Relaxed structures from a DFT study of these cases:
- C on O's site with added H near the interface of amorphous HfO2 on amorphous InGaZn4O7
- C on O's site near the interface of amorphous HfO2 on amorphous InGaZn4O7

They can include metastable forms and reference structures, such as a clean host or a free molecule. Learned potentials proposed many of the starting structures, and made any amorphous part.

A periodic cell (CGa11HHf40In11O156Zn44, charge -1), relaxed in r2SCAN:
264
Lattice="11 0 0 0 11 0 0 0 26.5684" pbc="T T T"
O 4.387 8.586 0.147
O 10.949 7.091 0.548
O 2.947 6.448 0.689
In 1.488 2.476 0.858
O 6.773 8.939 0.927
O 9.722 9.471 0.869
Zn 7.356 7.08 1.122
Zn 0.161 10.755 1.067
O 6.191 5.519 1.32
Zn 5.92 1.759 1.433
O 1.279 4.437 1.484
Zn 2.883 8.335 1.504
O 1.881 9.936 1.452
O 5.183 10.949 1.526
In 7.997 10.476 1.602
O 10.876 1.539 2.027
Zn 4.452 5.992 1.991
Zn 3.339 0.027 2.155
Zn 10.178 7.905 2.182
O 7.825 1.412 2.316
O 2.654 1.829 2.476
Zn 5.553 9.103 2.544
O 5.413 3.214 2.563
O 8.922 4.096 2.666
Zn 6.942 4.33 2.706
Ga 9.321 2.334 2.79
O 8.443 7.232 2.767
O 4.253 7.763 2.897
Zn 1.493 5.146 3.224
O 3.474 5.376 3.603
O 0.143 6.496 3.627
O 7.059 9.937 3.588
Zn 1.011 1.812 3.716
In 3.772 3.185 3.755
O 10.292 9.164 3.897
O 4.008 10.552 4.002
In 9.064 5.694 4.108
Zn 5.8 0.226 4.392
O 1.749 3.491 4.433
O 10.002 1.86 4.521
Zn 8.243 8.723 4.513
O 7.119 4.853 4.615
O 2.218 8.332 4.553
Ga 3.616 6.973 4.663
Ga 0.433 7.939 4.75
Zn 10.182 10.924 4.738
O 5.065 2.043 5.035
O 1.293 0.273 5.084
Ga 2.761 10.005 5.17
Zn 6.436 3.329 5.519
O 8.329 7.181 5.64
O 5.094 7.348 5.697
O 10.104 4.942 5.83
Zn 1.107 4.676 5.908
Zn 9.607 3.059 6.129
Zn 6.566 6.106 6.096
O 8.903 10.328 6.078
O 2.456 6.063 6.218
O 6.017 10.835 6.379
Ga 1.214 1.358 6.625
O 0.14 7.919 6.561
O 7.825 2.373 6.683
Zn 5.349 8.961 6.742
Zn 4.711 1.323 6.792
Ga 7.716 0.479 6.906
O 0.532 3.018 6.936
O 5.361 4.436 6.853
O 3.303 9.455 6.881
In 9.517 6.551 7.291
O 2.876 1.087 7.361
Zn 10.26 9.559 7.369
Zn 3.79 5.33 7.551
Zn 2 7.647 7.572
O 0.045 0.362 7.653
O 7.688 5.509 7.877
O 6.326 8.371 8.32
In 6.499 3.693 8.522
Ga 2.683 10.454 8.453
O 5.2 1.988 8.569
O 7.696 0.292 8.723
Zn 0.756 3.931 8.734
O 10.773 5.608 8.706
O 9.4 8.391 8.718
O 3.436 6.904 8.786
O 1.398 9.148 8.799
O 2.695 4.143 8.989
Zn 3.343 2.342 9.289
Ga 0.227 0.974 9.397
In 6.836 6.555 9.476
Zn 4.587 8.298 9.537
Zn 5.768 0.479 9.616
O 4.181 10.227 9.62
O 5.404 5.087 9.74
O 2.036 0.79 9.788
O 10.738 2.661 9.789
In 7.734 9.384 9.766
In 10.909 8.996 10.304
O 10.084 10.943 10.344
Zn 8.226 1.408 10.431
O 7.319 3.142 10.446
Ga 10.306 5.934 10.429
In 3.512 5.517 10.532
O 8.458 6.153 10.819
O 6.223 8.085 10.81
O 0.472 7.177 11.104
O 6.947 10.967 11.095
O 3.977 2.032 11.205
O 8.983 8.912 11.47
In 3.271 10.983 11.528
Zn 8.374 4.31 11.618
O 3.749 7.364 11.594
Zn 10.72 2.668 11.747
O 10.409 4.595 11.708
O 1.512 9.879 11.947
Zn 5.685 2.882 11.986
O 2.285 4.812 12.13
Zn 2.029 8.004 12.102
Zn 9.301 10.701 12.198
O 9.096 1.667 12.286
Zn 2.62 2.882 12.287
Ga 5.253 8.072 12.43
Zn 8.321 7.42 12.471
O 4.723 9.839 12.628
O 5.042 4.688 12.708
O 1.016 1.919 12.948
Zn 0.531 5.546 13.028
Zn 6.328 10.998 13.003
O 6.572 7.183 13.382
C 6.293 1.882 13.615
O 8.238 4.236 13.576
Zn 0.898 10.837 13.649
O 3.467 0.774 13.732
O 1.421 7.188 13.741
Ga 8.137 2.331 13.846
Zn 3.493 5.083 13.767
Zn 6.485 5.176 13.819
O 10.112 10.005 13.839
O 9.552 6.736 13.855
H 2.659 0.813 14.271
O 2.986 3.186 14.306
Zn 10.743 8.181 14.299
O 7.071 9.65 14.348
O 10.946 4.369 14.648
Zn 4.168 10.1 14.678
O 4.475 8.14 14.763
O 2.145 9.706 14.897
Hf 4.718 2.164 14.951
Hf 1.117 2.776 14.955
O 9.286 1.61 15.174
Hf 9.243 5.313 15.294
Hf 8.688 10.395 15.349
Hf 2.526 7.702 15.435
O 1.054 0.885 15.48
O 2.99 5.73 15.519
Hf 6.496 7.878 15.483
O 7.204 5.933 15.56
O 4.71 0.558 16.145
O 5.048 3.798 16.09
O 0.597 7.939 16.144
O 8.449 8.396 16.097
O 8.19 3.848 16.279
O 7.526 0.497 16.591
O 10.244 10.054 16.562
O 1.865 3.292 16.783
Hf 1.291 10.279 16.825
O 5.866 9.057 17.045
O 9.765 6.07 17.128
O 5.318 6.507 17.053
Hf 8.734 2.123 17.192
Hf 3.366 4.663 17.228
O 2.863 8.763 17.217
Hf 6.582 4.75 17.375
Hf 10.033 8.074 17.423
Hf 5.866 0.01 17.745
O 1.898 0.709 18.035
O 10.271 3.548 18.053
Hf 4.448 7.903 18.203
O 10.117 1.06 18.3
O 7.23 2.834 18.333
O 2.962 6.252 18.414
Hf 0.89 2.313 18.522
O 4.894 4.251 18.553
O 0.278 9.401 18.628
O 7.661 5.821 18.764
O 8.72 8.657 18.921
O 4.722 9.835 19.023
O 7.467 0.221 19.074
O 5.075 1.458 19.236
O 2.316 3.803 19.206
Hf 9.558 5.126 19.183
O 0.29 6.838 19.366
Hf 9.359 10.598 19.571
O 5.603 7.392 19.854
Hf 4.183 3.208 20.123
Hf 1.816 5.655 20.154
Hf 7.204 1.969 20.316
Hf 7.639 7.668 20.302
O 8.646 3.624 20.369
Hf 1.037 8.747 20.354
O 0.626 1.981 20.518
O 2.373 10.296 20.557
Hf 4.339 10.945 20.597
O 10.933 4.654 20.74
O 2.703 7.556 20.723
O 8.98 1.11 20.853
O 8.967 6.392 20.948
O 5.895 3.385 21.13
O 10.867 10.321 21.057
O 3.318 1.646 21.212
O 3.561 4.962 21.226
O 8.347 9.494 21.302
O 6.15 0.502 21.458
Hf 10.002 2.734 21.573
Hf 4.679 7.355 21.696
Hf 1.566 0.69 21.854
O 4.687 9.421 21.935
O 10.95 7.965 22.059
O 6.695 7.968 22.171
O 1.386 5.892 22.347
Hf 10.198 5.887 22.498
O 7.864 2.521 22.679
O 5.752 5.856 22.65
Hf 6.591 10.02 22.732
Hf 9.877 9.839 22.852
O 10.827 1.133 22.951
O 1.724 3.218 22.966
Hf 6.542 4.041 22.991
O 1.627 9.709 23.017
O 10.293 3.925 23.209
Hf 2.946 4.641 23.178
O 3.568 7.221 23.391
Hf 1.548 7.694 23.442
O 8.271 5.462 23.457
O 4.623 3.45 23.643
O 8.281 10.863 23.574
O 2.354 0.963 23.8
O 8.837 8.23 23.778
Hf 7.097 7.054 24.109
O 5.728 0.568 24.244
Hf 0.535 2.436 24.5
O 10.962 6.708 24.469
O 6.067 8.869 24.52
Hf 7.754 1.479 24.674
O 10.77 9.657 24.746
Hf 4.064 1.847 24.863
Zn 9.137 4.114 24.91
O 2.459 5.623 24.899
O 7.182 3.551 24.988
Hf 1.838 10.399 25.025
O 9.542 2.068 25.121
O 5.59 6.085 25.266
O 2.143 8.376 25.275
Hf 3.893 7.121 25.505
O 2.399 2.881 25.592
Hf 9.851 8.075 25.646
O 10.981 4.084 25.739
O 3.666 10.994 25.774
O 8.185 6.981 25.913
O 0.814 0.855 26.059
Hf 5.561 10.149 26.087
O 7.293 0.359 26.33
Zn 5.907 4.37 26.287
O 5.114 2.568 26.381
Hf 1.088 5.61 26.428

A periodic cell (CGa11HHf40In11O156Zn44, charge -1), relaxed in r2SCAN:
264
Lattice="11 0 0 0 11 0 0 0 26.5684" pbc="T T T"
O 4.396 8.562 0.135
O 10.95 7.079 0.547
O 2.943 6.436 0.678
In 1.478 2.48 0.831
O 6.772 8.927 0.93
O 9.721 9.46 0.869
Zn 0.152 10.753 1.049
Zn 7.351 7.068 1.117
O 6.186 5.507 1.314
Zn 5.919 1.745 1.419
O 1.877 9.933 1.423
O 1.272 4.436 1.469
Zn 2.874 8.33 1.469
O 5.178 10.936 1.514
In 7.996 10.466 1.597
O 10.865 1.541 2.008
Zn 4.447 5.992 1.974
Zn 3.331 0.028 2.131
Zn 10.171 7.898 2.175
O 7.818 1.406 2.304
O 2.64 1.829 2.454
Zn 5.544 9.109 2.537
O 5.407 3.198 2.551
O 8.905 4.095 2.673
Zn 6.925 4.322 2.709
Ga 9.312 2.333 2.775
O 8.434 7.233 2.768
O 4.24 7.768 2.88
Zn 1.486 5.153 3.203
O 3.467 5.379 3.586
O 0.133 6.498 3.629
O 7.048 9.943 3.588
Zn 1 1.819 3.693
In 3.758 3.186 3.732
O 10.276 9.17 3.895
O 4 10.569 3.988
In 9.044 5.699 4.107
Zn 5.79 0.242 4.383
O 1.736 3.496 4.418
O 9.995 1.863 4.506
O 2.202 8.355 4.542
Zn 8.234 8.73 4.509
O 7.093 4.866 4.616
Ga 3.601 6.993 4.627
Ga 0.421 7.948 4.745
Zn 10.171 10.93 4.733
O 5.05 2.064 5.031
O 1.286 0.291 5.076
Ga 2.751 10.026 5.155
Zn 6.423 3.343 5.535
O 8.304 7.192 5.646
O 5.062 7.36 5.689
O 10.075 4.955 5.833
Zn 1.075 4.688 5.877
Zn 9.588 3.063 6.109
Zn 6.545 6.13 6.089
O 8.898 10.336 6.081
O 2.415 6.09 6.169
O 6.003 10.851 6.374
Ga 1.204 1.378 6.611
O 0.124 7.939 6.558
O 7.816 2.374 6.661
Zn 5.331 8.975 6.732
Zn 4.7 1.341 6.783
Ga 7.705 0.488 6.896
O 0.509 3.033 6.916
O 5.341 4.469 6.867
O 3.284 9.49 6.874
In 9.492 6.572 7.295
O 2.865 1.127 7.367
Zn 10.251 9.579 7.38
Zn 3.741 5.362 7.462
Zn 1.992 7.709 7.524
O 0.044 0.384 7.65
O 7.653 5.533 7.898
O 6.307 8.401 8.31
Ga 2.673 10.497 8.46
O 5.2 2.024 8.554
In 6.453 3.751 8.555
O 7.688 0.304 8.718
Zn 0.699 3.945 8.706
O 10.725 5.619 8.711
O 3.438 6.947 8.714
O 9.395 8.41 8.735
O 1.392 9.187 8.787
O 2.649 4.185 8.918
Zn 3.327 2.395 9.252
Ga 0.223 0.997 9.392
In 6.809 6.602 9.483
Zn 4.576 8.35 9.522
Zn 5.758 0.484 9.573
O 4.163 10.274 9.623
O 2.03 0.848 9.8
O 10.688 2.676 9.777
In 7.761 9.431 9.806
O 5.392 5.117 9.856
In 10.938 9.009 10.315
O 10.073 10.951 10.319
Zn 8.269 1.409 10.405
In 3.409 5.598 10.421
Ga 10.284 5.968 10.438
O 7.321 3.156 10.463
O 8.435 6.183 10.831
O 6.254 8.17 10.79
O 6.904 0.064 11.102
O 0.515 7.176 11.071
O 4.002 2.145 11.151
O 3.778 7.433 11.518
O 9.013 8.934 11.505
In 3.262 0.073 11.564
Zn 10.701 2.719 11.736
Zn 8.322 4.389 11.683
O 10.401 4.633 11.719
Zn 5.793 2.719 11.803
O 1.516 9.903 11.94
O 2.357 4.855 12.099
Zn 2.059 8.046 12.106
Zn 9.472 10.699 12.236
O 9.112 1.637 12.257
Zn 2.639 2.898 12.313
Ga 5.265 8.185 12.387
Zn 8.29 7.445 12.505
O 4.726 9.914 12.62
Zn 6.325 0.068 13.035
O 0.983 2.003 12.954
O 5.201 4.996 13.038
H 5.701 5.852 12.996
Zn 0.507 5.576 13.051
O 6.521 7.245 13.343
C 6.261 2.042 13.624
O 8.283 4.171 13.608
O 3.336 0.824 13.655
O 1.466 7.192 13.728
Zn 1.122 10.988 13.73
Ga 8.196 2.262 13.802
Zn 3.418 5.207 13.778
O 9.597 6.733 13.821
O 10.23 10.059 13.887
O 2.984 3.303 14.281
Zn 10.778 8.215 14.263
O 7.094 9.7 14.287
Zn 6.381 4.202 14.415
Zn 4.026 10.154 14.606
O 10.957 4.37 14.686
O 4.428 8.182 14.768
Hf 4.532 2.018 14.87
Hf 1.136 2.778 14.957
O 2.087 9.734 14.984
O 9.255 1.545 15.151
Hf 9.216 5.32 15.264
Hf 8.699 10.372 15.32
Hf 6.459 7.807 15.424
O 7.172 5.867 15.544
Hf 2.508 7.727 15.482
O 0.918 0.957 15.64
O 2.965 5.766 15.572
O 5.076 3.735 16.015
O 8.426 8.332 16.019
O 4.676 0.497 16.139
O 0.558 7.919 16.132
O 8.178 3.805 16.26
O 7.52 0.468 16.572
O 10.173 10.018 16.618
O 1.941 3.276 16.784
Hf 1.23 10.295 16.874
O 5.301 6.45 17.044
O 5.875 9.005 17.018
O 9.734 6.031 17.122
Hf 8.74 2.081 17.184
Hf 3.404 4.665 17.222
O 2.835 8.728 17.275
Hf 6.613 4.731 17.422
Hf 9.985 8.039 17.393
Hf 5.874 10.961 17.712
O 10.287 3.523 18.043
O 1.937 0.667 18.095
Hf 4.463 7.88 18.195
O 10.142 1.033 18.291
O 7.264 2.817 18.342
Hf 0.92 2.288 18.495
O 4.922 4.193 18.528
O 2.994 6.217 18.453
O 0.248 9.356 18.637
O 7.673 5.795 18.785
O 8.693 8.621 18.904
O 7.486 0.2 19.05
O 4.758 9.793 19.019
O 5.09 1.421 19.222
O 2.335 3.769 19.215
Hf 9.592 5.096 19.183
O 0.303 6.783 19.369
Hf 9.37 10.56 19.551
O 5.609 7.351 19.85
Hf 4.194 3.16 20.112
Hf 1.834 5.615 20.163
Hf 7.222 1.934 20.311
Hf 7.647 7.63 20.302
Hf 1.043 8.707 20.35
O 8.663 3.6 20.373
O 0.644 1.948 20.498
O 2.389 10.25 20.558
Hf 4.353 10.908 20.583
O 10.951 4.613 20.741
O 9 1.077 20.837
O 2.701 7.517 20.757
O 8.985 6.361 20.952
O 10.881 10.287 21.048
O 5.907 3.353 21.117
O 3.336 1.608 21.205
O 3.578 4.92 21.235
O 8.364 9.461 21.292
O 6.164 0.466 21.444
Hf 10.028 2.701 21.555
Hf 4.689 7.319 21.693
Hf 1.577 0.657 21.838
O 4.702 9.388 21.925
O 10.965 7.929 22.055
O 6.707 7.938 22.168
O 1.395 5.847 22.357
Hf 10.208 5.853 22.5
O 5.772 5.827 22.647
O 7.865 2.48 22.672
Hf 6.603 9.988 22.722
Hf 9.893 9.81 22.842
O 10.836 1.097 22.938
O 1.726 3.169 22.935
Hf 6.55 4.005 22.981
O 1.623 9.678 23.018
O 10.303 3.886 23.203
Hf 2.946 4.589 23.176
O 3.59 7.206 23.395
Hf 1.569 7.661 23.43
O 8.288 5.429 23.464
O 4.634 3.413 23.63
O 8.292 10.827 23.567
O 2.362 0.927 23.791
O 8.856 8.194 23.767
Hf 7.111 7.024 24.103
O 5.736 0.538 24.235
Hf 0.539 2.404 24.482
O 10.978 6.682 24.475
O 6.085 8.842 24.516
Hf 7.764 1.449 24.658
O 10.768 9.646 24.751
Hf 4.071 1.814 24.851
Zn 9.145 4.08 24.904
O 2.474 5.596 24.889
O 7.186 3.519 24.982
Hf 1.839 10.37 25.021
O 9.55 2.039 25.113
O 5.602 6.058 25.261
O 2.145 8.346 25.27
Hf 3.906 7.094 25.496
O 2.406 2.862 25.562
Hf 9.858 8.057 25.639
O 10.993 4.055 25.733
O 3.672 10.966 25.765
O 8.188 6.97 25.914
O 0.822 0.843 26.049
Hf 5.57 10.125 26.075
O 7.296 0.338 26.322
Zn 5.912 4.345 26.28
O 5.11 2.547 26.372
Hf 1.086 5.604 26.405

A periodic cell (CGa11HHf40In11O156Zn44, charge -1), relaxed in r2SCAN:
264
Lattice="11 0 0 0 11 0 0 0 26.5684" pbc="T T T"
O 4.408 8.57 0.135
O 10.964 7.08 0.546
O 2.963 6.431 0.681
In 1.5 2.469 0.854
O 6.788 8.929 0.931
O 9.736 9.46 0.87
Zn 7.371 7.069 1.123
Zn 0.168 10.75 1.065
O 6.203 5.511 1.317
Zn 5.934 1.749 1.436
O 1.902 9.933 1.404
O 1.284 4.429 1.478
Zn 2.899 8.328 1.489
O 5.199 10.938 1.525
In 8.011 10.465 1.608
O 10.885 1.531 2.025
Zn 4.465 5.984 1.991
Zn 3.351 0.019 2.147
Zn 10.188 7.895 2.183
O 7.835 1.403 2.319
O 2.662 1.82 2.472
Zn 5.567 9.092 2.549
O 5.42 3.21 2.553
O 8.933 4.089 2.665
Zn 6.953 4.321 2.704
Ga 9.331 2.327 2.792
O 8.455 7.222 2.763
O 4.257 7.76 2.889
Zn 1.5 5.142 3.218
O 3.481 5.372 3.597
O 0.153 6.496 3.623
O 7.068 9.931 3.591
Zn 1.02 1.808 3.714
In 3.78 3.182 3.749
O 10.298 9.166 3.897
O 4.012 10.551 3.998
In 9.072 5.692 4.106
Zn 5.807 0.225 4.388
O 1.756 3.488 4.427
O 10.012 1.858 4.523
O 2.221 8.336 4.545
Zn 8.256 8.738 4.541
O 7.128 4.848 4.609
Ga 3.616 6.97 4.66
Ga 0.439 7.94 4.748
Zn 10.191 10.922 4.752
O 5.072 2.042 5.026
O 1.297 0.275 5.089
Ga 2.765 10.007 5.17
Zn 6.447 3.324 5.519
O 8.333 7.178 5.641
O 5.098 7.351 5.687
O 10.114 4.946 5.829
Zn 1.118 4.678 5.903
Zn 9.613 3.063 6.13
Zn 6.57 6.104 6.083
O 8.91 10.315 6.087
O 2.465 6.07 6.202
O 6.024 10.838 6.374
Ga 1.211 1.367 6.627
O 0.144 7.918 6.559
O 7.834 2.368 6.675
Zn 5.352 8.966 6.73
Zn 4.71 1.321 6.781
O 5.368 4.443 6.838
Ga 7.726 0.476 6.912
O 0.538 3.03 6.936
O 3.3 9.461 6.882
In 9.525 6.554 7.291
O 2.874 1.095 7.36
Zn 10.283 9.561 7.395
Zn 3.803 5.347 7.542
Zn 2 7.662 7.564
O 0.022 0.391 7.651
O 7.701 5.501 7.868
O 6.333 8.39 8.307
In 6.492 3.698 8.521
Ga 2.671 10.464 8.459
O 5.197 1.994 8.554
O 7.698 0.301 8.729
Zn 0.751 3.949 8.734
O 10.77 5.624 8.721
O 9.403 8.397 8.739
O 3.429 6.928 8.772
O 1.363 9.172 8.776
O 2.693 4.16 8.96
Zn 3.33 2.352 9.256
Ga 0.21 0.996 9.397
In 6.848 6.568 9.446
Zn 4.594 8.32 9.503
Zn 5.747 0.469 9.588
O 4.16 10.239 9.618
O 5.394 5.116 9.695
O 2.02 0.806 9.783
O 10.735 2.686 9.795
In 7.748 9.402 9.789
In 10.922 9.012 10.33
Ga 10.296 5.952 10.444
O 10.089 10.954 10.359
Zn 8.167 1.409 10.467
O 7.287 3.158 10.461
In 3.504 5.519 10.508
O 8.446 6.176 10.827
O 6.229 8.079 10.783
O 0.463 7.19 11.128
O 6.895 10.97 11.086
O 3.946 2.086 11.177
O 8.984 8.94 11.507
In 3.259 0.051 11.554
Zn 8.339 4.338 11.622
O 3.734 7.329 11.602
Zn 10.659 2.688 11.749
O 10.377 4.614 11.729
Zn 5.643 2.886 11.993
O 1.531 9.88 11.965
O 2.25 4.836 12.095
Zn 2.034 8.007 12.126
Zn 9.389 10.725 12.233
O 9.049 1.673 12.293
Zn 2.57 2.906 12.254
Ga 5.257 8.036 12.376
Zn 8.316 7.436 12.494
O 4.707 9.796 12.54
O 5.029 4.715 12.672
O 0.972 1.936 12.938
Zn 0.516 5.558 13.043
Zn 6.275 10.987 12.998
O 6.542 7.182 13.391
C 6.219 1.867 13.632
O 8.206 4.23 13.58
Zn 3.47 5.133 13.723
Zn 1.058 10.951 13.704
O 3.387 0.752 13.774
Ga 8.06 2.327 13.846
Zn 6.439 5.156 13.841
O 1.422 7.189 13.772
O 9.568 6.746 13.866
O 10.167 10.056 13.88
O 2.963 3.246 14.234
Zn 10.765 8.224 14.275
O 7.054 9.644 14.319
Zn 3.907 10.017 14.395
O 10.937 4.331 14.669
O 4.39 8.166 14.785
Hf 4.558 2.108 14.877
Hf 1.119 2.735 14.921
O 2.01 9.68 14.973
O 9.193 1.571 15.157
Hf 9.232 5.301 15.278
Hf 8.654 10.397 15.311
O 2.979 5.724 15.514
Hf 2.478 7.672 15.521
Hf 6.441 7.877 15.478
O 0.868 0.928 15.619
O 7.186 5.917 15.552
O 5.011 3.79 16.041
O 8.379 8.37 16.088
O 0.543 7.938 16.183
O 8.199 3.826 16.285
O 4.441 0.821 16.541
O 7.452 0.495 16.57
O 10.13 10.027 16.607
O 1.929 3.244 16.75
Hf 1.186 10.269 16.844
H 3.581 0.861 17.049
O 5.335 6.538 17.046
O 5.807 9.109 17.012
O 9.747 6.045 17.124
Hf 8.744 2.097 17.184
Hf 3.39 4.628 17.193
O 2.822 8.76 17.281
Hf 6.582 4.725 17.353
Hf 9.946 8.057 17.407
Hf 5.935 10.998 17.837
O 2.042 0.687 17.978
O 10.307 3.518 18.042
Hf 4.443 7.909 18.214
O 10.176 1.027 18.277
O 7.262 2.807 18.346
O 2.983 6.229 18.391
Hf 0.935 2.281 18.468
O 4.915 4.221 18.535
O 0.228 9.402 18.65
O 7.663 5.784 18.76
O 8.684 8.649 18.926
O 7.518 0.21 19.092
O 4.783 9.811 19.082
O 2.34 3.773 19.18
Hf 9.563 5.087 19.173
O 5.125 1.437 19.294
O 0.334 6.839 19.387
Hf 9.413 10.571 19.579
O 5.617 7.367 19.854
Hf 4.208 3.195 20.122
Hf 1.848 5.637 20.126
Hf 7.648 7.636 20.309
Hf 1.06 8.715 20.346
Hf 7.24 1.965 20.357
O 8.679 3.61 20.375
O 0.682 1.947 20.475
O 2.403 10.276 20.556
Hf 4.37 10.93 20.645
O 10.969 4.627 20.714
O 2.744 7.539 20.7
O 9.037 1.106 20.84
O 9 6.366 20.93
O 5.919 3.392 21.124
O 10.905 10.303 21.065
O 3.349 1.634 21.232
O 3.574 4.934 21.219
O 8.387 9.475 21.31
O 6.196 0.476 21.477
Hf 10.079 2.721 21.541
Hf 4.699 7.348 21.7
Hf 1.595 0.667 21.855
O 4.713 9.408 21.973
O 10.976 7.954 22.058
O 6.722 7.95 22.169
O 1.405 5.88 22.336
Hf 10.224 5.868 22.485
O 5.764 5.847 22.646
O 7.849 2.494 22.664
Hf 6.636 9.993 22.747
O 10.853 1.129 22.931
O 1.731 3.198 22.949
Hf 9.908 9.824 22.855
Hf 6.556 4.032 22.995
O 1.653 9.694 23.029
O 10.307 3.911 23.187
Hf 2.954 4.621 23.169
O 8.29 5.452 23.447
O 3.582 7.208 23.39
Hf 1.564 7.677 23.449
O 4.636 3.437 23.638
O 8.315 10.855 23.579
O 2.368 0.948 23.808
O 8.854 8.225 23.781
Hf 7.12 7.037 24.116
O 5.751 0.552 24.249
Hf 0.554 2.417 24.496
O 10.973 6.693 24.464
O 6.102 8.854 24.526
Hf 7.768 1.469 24.67
O 10.792 9.644 24.752
Hf 4.084 1.834 24.862
Zn 9.16 4.103 24.897
O 2.469 5.609 24.887
O 7.205 3.543 24.986
Hf 1.861 10.381 25.042
O 9.562 2.057 25.104
O 5.609 6.066 25.26
O 2.157 8.354 25.282
Hf 3.91 7.101 25.502
O 2.418 2.87 25.587
Hf 9.867 8.064 25.649
O 0 4.072 25.724
O 3.689 10.983 25.776
O 8.203 6.964 25.914
O 0.827 0.849 26.056
Hf 5.584 10.137 26.089
O 7.316 0.347 26.33
Zn 5.928 4.356 26.29
O 5.138 2.554 26.376
Hf 1.102 5.6 26.422
